DFT results

According to r2SCAN with HSE06 band edges, C_{O} in barium metatantalate (space group No. 162) (in the growth that favours it most) (remark: further charges may be stable) has a formation energy in the +3 charge state with the Fermi level at the valence band maximum of -2.60 eV. According to r2SCAN+SOC, Ir9FeW2 (space group No. 123) has an orbital moment of Fe for a-axis magnetisation of 0.078 μB and a Fe orbital magnetic moment (spin quantization axis along c) of 0.095 μB. At the r2SCAN+rVV10 level, AgBa4SbI2 (space group No. 10) shows an E_f of -1.25 eV/atom. At the r2SCAN+SOC level, PdRh6Co (space group No. 12) shows a m_orb(Co) for M ∥ [0.38 0 1] of 0.091 μB and a m_orb(Co) for M ∥ [1 0 0.03] of 0.088 μB. According to r²SCAN, Zn2Pt2LaCa (space group No. 164) has an electric field gradient V_zz at Pt of 26.0 ×10²¹ V/m² and a quadrupole asymmetry parameter for platinum of 0.00. At the r2SCAN+rVV10 level, HgFr2Cl2F2 (space group No. 139) shows an electric field gradient V_zz at Hg of -25.3 ×10²¹ V/m², a quadrupole asymmetry parameter for mercury of 0.00, a magnitude of the Hg quadrupole coupling constant of 236 MHz and a highest Hg NQR frequency of 118 MHz. According to r2SCAN+rVV10 shifted to the HSE06 gap, RbCeSeS (space group R3m) has a refractive index n (λ → ∞) of 2.03, a high-frequency dielectric constant of 4.12, a RI at 589 nm of 2.09, a birefringence Δn at long wavelengths of 0.095, a Δn at 589 nm of 0.113 and a constringence of 21. At the r2SCAN+U+rVV10 level, NiTl2I2Cl2 (space group No. 69) shows an electric field gradient V_zz at Tl of 4.39 ×10²¹ V/m², a quadrupole asymmetry parameter for thallium of 0.23, an electric field gradient V_zz at Ni of 20.6 ×10²¹ V/m², a quadrupole asymmetry parameter for nickel of 0.33, a magnitude of the Ni quadrupole coupling constant of 80.6 MHz and a highest Ni NQR frequency of 41.0 MHz. According to r2SCAN+rVV10, BSeF (space group R3m) (at 300 K) has a percentage contribution of four-phonon processes to the scattering of heat-carrying phonons of 25 and a percentage contribution of tunneling to thermal conductivity of 0.00. At the r²SCAN level, GaIn12Ca3 (space group No. 123) shows an E_hull of 60 meV atom⁻¹. At the HSE level, P_{Si} in ZnCu2SiTe3S (space group No. 8) shows a (0/+) thermodynamic transition level above the valence band edge of 0.52 eV, a (0/+) thermodynamic transition level below the conduction band edge of 0.59 eV, a (-/0) thermodynamic transition level above the valence band edge of 0.68 eV and a (-/0) thermodynamic transition level below the conduction band edge of 0.42 eV. According to optB88-vdW, body-centered cubic rubidium (remark: from a calculation that gave no moduli) has a C11 of 3.5 GPa, a C12 of 3.1 GPa, a C13 of 3.1 GPa, a C33 of 3.5 GPa, a C44 of 2.1 GPa and a C66 of 2.1 GPa. When it is measured, the C11 is 2.96 GPa (bcc), the C12 is 2.5 GPa (bcc, 298 K) and the C44 is 1.71 GPa (cubic, single crystal, 170 K). According to r2SCAN with HSE06 band edges, Nb_{Ti} in orthorhombic TiLa2O5 has a (0/+) thermodynamic transition level below the conduction band edge of 0.70 eV. According to r2SCAN+rVV10, PtBa4N (space group No. 12) has an electronic DOS g(E_F) of 0.48 per eV per atom and a bare Sommerfeld coefficient of 6.72 mJ/(mol K²). At the r2SCAN+SOC level, Sn2ZnBeAs4 (space group No. 121) (remark: The undoped crystal's own electrons and holes change the coefficient by 10 μV/K or more up to 10¹⁸ per cm³ at 600 K and up to 10¹⁹ at 900 K, and the second set's often at heavier doping and lower temperature too. Those values, of which some even have their sign reversed, hang on the gap, and on giving electrons and holes the same relaxation time. r2SCAN usually makes a gap too narrow. HSE06 gives these bands a gap of 0.73 eV) shows an undoped Seebeck coefficient α at room temperature (scattering rate ∝ DOS) of -177 μV/K. At the HSE06+SOC level, electrons in CdC6O4Cl2·3H2O (space group C2/c) shows a Seebeck coefficient α for a doping density of 1e+21/cm³ at room temperature of -92 μV/K. At the r²SCAN level, IrNaK3O6 (space group No. 167) shows an electric field gradient V_zz at Ir of -33.3 ×10²¹ V/m², a quadrupole asymmetry parameter for iridium of 0.07, a magnitude of the Ir quadrupole coupling constant of 658 MHz and a highest Ir NQR frequency of 329 MHz. According to r²SCAN, CaGeS3O12 (space group No. 161) (at 300 K) has a κ_ph of 2.0 W/(m·K), a lattice thermal conductivity without isotope scattering of 2.0 W/(m·K), a κ_L at 100 nm grain size of 1.6 W/(m·K), a phonon thermal diffusivity of 1.0 mm²/s and a heat-capacity-weighted phonon–phonon linewidth in per cent of frequency of 2.4. According to r2SCAN+rVV10, AuFr2O2 (space group No. 139) has an electric field gradient V_zz at Au of -61.9 ×10²¹ V/m², a quadrupole asymmetry parameter for gold of 0.51, a magnitude of the Au quadrupole coupling constant of 819 MHz and a highest Au NQR frequency of 427 MHz. At the r2SCAN+rVV10 with HSE06 band edges level, Pm-3m Ti3InN(100) on Pm-3m KMgH3(100) (remark: this method failed a lab check: a barrier's change between two metals on one substrate) shows an n-SBH of 0.01 eV and a p-SBH of 3.61 eV. At the r2SCAN+SOC level, Pt2Ge3 (space group No. 62) (remark: The undoped crystal's own electrons and holes change the coefficient by 10 μV/K or more up to 10²¹ per cm³ at 300 K, up to 10²¹ at 600 K and up to 10²¹ at 900 K, and the second set's often at heavier doping and lower temperature too. Those values, of which some even have their sign reversed, hang on the overlap, and on giving electrons and holes the same relaxation time) shows a thermoelectric power of the undoped crystal parallel to the c axis at room temperature of -2 μV/K, a thermoelectric power of the undoped crystal parallel to the c axis at 600 K of -3 μV/K and a thermoelectric power of the undoped crystal parallel to the c axis at 900 K of -1 μV/K. According to r2SCAN+SOC, AlNiRh2 (space group No. 123) has a MAE density of -0.28 MJ/m³ and a magneto-crystalline anisotropy energy E_MCA of -0.089 meV per magnetic atom. According to r2SCAN+rVV10, the NbAs(001) (I41md)/Ni2B(110) (I4/mcm) interface (remark: the work of separation and contact potential missed their lab checks) has a work of separation per unit area of 3.02 J/m2 and a contact potential difference Φ(NbAs) − Φ(Ni2B) of -0.26 eV. According to r²SCAN, ZnPtGe (space group No. 129) has an electric field gradient V_zz at Pt of -23.6 ×10²¹ V/m² and a quadrupole asymmetry parameter for platinum of 0.00.